Calculated properties

[LAK + Landauer transport] CsCl-type RuAl Σ3 (111)[1-10] symmetric tilt boundary with Ta replacing Ru, areal solute density 1.62 atoms/nm² (remark: the same calculation in r2SCAN missed its lab check on pure metals' clean boundaries; may not be converged): solute contribution to the specific grain boundary resistance = 0.17 fΩ m², area-normalized resistance = 1.70 fΩ m², mean reflection coefficient for electrons = 70.2 %, ballistic Landauer conductance per unit area = 0.4125 ×10¹⁵ S/m²
[r²SCAN + Landauer transport] CsCl-type NiAl Σ3 (111)[1-10] symmetric tilt boundary with Sn replacing Al, areal solute density 7.04 atoms/nm² (remark: this method missed its lab check on pure metals' clean boundaries; may not be converged): solute contribution to the specific grain boundary resistance = -0.059 fΩ m², area-normalized resistance = 0.640 fΩ m², mean reflection coefficient for electrons = 40.9 %, ballistic Landauer conductance per unit area = 0.6383 ×10¹⁵ S/m²
[PBEsol + Landauer transport] Mg substituting for Al at the (211) twin boundary of θ-CuAl2, areal solute density 2.71 atoms/nm² (remark: the same calculation in r2SCAN missed its lab check on pure metals' clean boundaries; may include another fault beside the boundary; may not be converged): solute contribution to the specific grain boundary resistance = 0.108 fΩ m², area-normalized resistance = 0.975 fΩ m², mean reflection coefficient for electrons = 49.0 %, ballistic Landauer conductance per unit area = 0.5031 ×10¹⁵ S/m²
[r²SCAN + Landauer transport] Ti on the Al site at the Σ3 (112)[1-10] symmetric tilt GB in L1_2 Al3Sc, areal solute density 0.61 atoms/nm² (remark: this method missed its lab check on pure metals' clean boundaries; may not be converged): solute contribution to the specific grain boundary resistance = -0.050 fΩ m², area-normalized resistance = 1.73 fΩ m², mean reflection coefficient for electrons = 49.3 %, ballistic Landauer conductance per unit area = 0.2854 ×10¹⁵ S/m²
[r²SCAN + Landauer transport] Ni at the Σ3 (112)[1-10] symmetric tilt grain boundary in fcc Rh, substituting for Rh, 5.65 solute atoms per nm² (remark: this method missed its lab check on pure metals' clean boundaries; the functionals differ widely on the added resistance; what a magnetic solute adds depends strongly on the functional; the functionals differ on the solute's moment; may not be converged): solute contribution to the specific grain boundary resistance = 0.039 fΩ m², area-normalized resistance = 0.407 fΩ m², mean reflection coefficient for electrons = 48.5 %, ballistic Landauer conductance per unit area = 1.192 ×10¹⁵ S/m²
[PBEsol + Landauer transport] B solute at the bcc W Σ13 (510)[001] STGB, interstitial solute, 3.91×10¹⁴ atoms/cm² (remark: the same calculation in r2SCAN missed its lab check on pure metals' clean boundaries; may not be converged): solute contribution to the specific grain boundary resistance = 0.219 fΩ m², area-normalized resistance = 0.974 fΩ m², mean reflection coefficient for electrons = 48.3 %, ballistic Landauer conductance per unit area = 0.4957 ×10¹⁵ S/m²
[LAK + Landauer transport] interstitial C atom at the boundary between fcc Ir grains meeting on (1 -4 1)/(-11 -4 5), asymmetric Σ27, 35.4°, site 3 of 148, sorted from most to least stable with an ML potential, 1.06 solute atoms nm⁻² (remark: the same calculation in r2SCAN missed its lab check on pure metals' clean boundaries; the solute changed the boundary's structure): solute contribution to the specific grain boundary resistance = 0.063 fΩ m², area-normalized resistance = 0.712 fΩ m², mean electron reflectance with the (1 -4 1) grain as the incident side = 59.1 %, mean electron reflectance with the (-11 -4 5) grain as the incident side = 58.4 %, ballistic Landauer conductance per unit area = 0.8257 ×10¹⁵ S/m²
[LAK + Landauer transport] Ni at the Σ7 (111) twist grain boundary in fcc Cu, substituting for Cu, 2.58 solute atoms per nm² (remark: the same calculation in r2SCAN missed its lab check on pure metals' clean boundaries; the solute hardly binds there; the solute's site lies off the boundary plane; the solute changed the boundary's structure; may not be converged): solute contribution to the specific grain boundary resistance = 0.054 fΩ m², area-normalized resistance = 0.158 fΩ m², mean reflection coefficient for electrons = 15.0 %, ballistic Landauer conductance per unit area = 0.9475 ×10¹⁵ S/m²
[LAK + Landauer transport] F-doped Σ3 (112)[1-10] symmetric tilt grain boundary of fcc Al, replacing Al, 5.12 solute atoms per nm² (remark: the same calculation in r2SCAN missed its lab check on pure metals' clean boundaries; the solute changed the boundary's structure; may not be converged): solute contribution to the specific grain boundary resistance = 0.392 fΩ m², area-normalized resistance = 0.743 fΩ m², mean reflection coefficient for electrons = 50.7 %, ballistic Landauer conductance per unit area = 0.6825 ×10¹⁵ S/m²
[PBEsol + Landauer transport] S solute at the (11-23)[1-100] STGB in hcp Ru, replacing Ru, 3.63 solute atoms per nm² (remark: the same calculation in r2SCAN missed its lab check on pure metals' clean boundaries; the solute changed the boundary's structure; may not be converged): solute contribution to the specific grain boundary resistance = 0.233 fΩ m², area-normalized resistance = 0.881 fΩ m², mean reflection coefficient for electrons = 60.4 %, ballistic Landauer conductance per unit area = 0.6857 ×10¹⁵ S/m²
[r²SCAN + Landauer transport] silver in the core of the Σ = 19 (116)[1-10] symmetric tilt CSL boundary in bcc molybdenum, replacing Mo, 3.27 solute atoms per nm² (remark: this method missed its lab check on pure metals' clean boundaries; may not be converged): solute contribution to the specific grain boundary resistance = 0.084 fΩ m², area-normalized resistance = 0.935 fΩ m², mean reflection coefficient for electrons = 53.7 %, ballistic Landauer conductance per unit area = 0.5740 ×10¹⁵ S/m²
[PBEsol + Landauer transport] C54 TiSi2 (113) twin boundary with Mn substituting for Ti, areal solute density 2.79 atoms/nm², lattice parameters ordered a < b < c (remark: the same calculation in r2SCAN missed its lab check on pure metals' clean boundaries; what a magnetic solute adds depends strongly on the functional; the functionals differ on the solute's moment; may not be converged; its magnetic state is unsure): solute contribution to the specific grain boundary resistance = 0.46 fΩ m², area-normalized resistance = 2.11 fΩ m², mean reflection coefficient for electrons = 55.9 %, ballistic Landauer conductance per unit area = 0.2646 ×10¹⁵ S/m²